DFT results

At the r²SCAN+rVV10 level, Pb2CdO2F2 (C2/m) shows a field gradient Vzz (Pb) of 29.0 ×10²¹ V/m², a field gradient's asymmetry (Pb) of 0.95, a field gradient Vzz (Cd) of -19.3 ×10²¹ V/m², a field gradient's asymmetry (Cd) of 0.42, a field gradient Vzz (O) of -1.92 ×10²¹ V/m² and a field gradient's asymmetry (O) of 0.35.